Mo3 O12 Sr4 Ti1 (space group P2/m, No. 10) | r2SCAN+U | mean electron mass: 1.10 m_e
Li2In2TeS3 (space group C2) | r2SCAN+rVV10 | mean electron mass: 0.31 m_e
Cs5PtO2Se (space group P4/mmm) | r2SCAN+rVV10 | mean electron mass: 7.80 m_e
F6 Ga1 K1 Mg1 (space group Imma, No. 74) | r²SCAN | mean electron mass: 0.58 m_e